| Compound | Symmetry | System | Functional | Result |
|---|---|---|---|---|
| Mg36MoIr17 | P4/mmm | no spin | r2SCAN meta-GGA | ρ 7.77 g/cm^3; cohesion energy 3.78 eV atom⁻¹; density of states at the Fermi level 0.333 per eV per atom |
| Sc-Ag-Ga compound ScAgGa | No. 187 | - | r2SCAN meta-GGA | ρ 6.71 g/cm^3; energy above the convex hull of competing phases 7 meV/atom; cohesion energy 3.71 eV atom⁻¹; density of states at the Fermi level 0.58 per eV per atom |
| CoCs2SiO4 | No. 82 | - | r2SCAN+U | ρ 5.02 g/cm^3; energy above the convex hull of competing phases 21 meV/atom |
| strontium bismuth gold oxide (Sr20BiAu7O32) | No. 42 | spin-restricted | r2SCANh | ρ 7.02 g/cm^3 |